{"compound": "Rb2LiAgThO4", "space_group": "Cm", "method": "HSE12", "calculated Eg [eV]": 4.06}
{"compound": "ordered Mg0.4Hg0.2Zn0.4Te", "space_group": "R3m", "method": "r2SCAN+D4", "me* [m₀]": 0.11}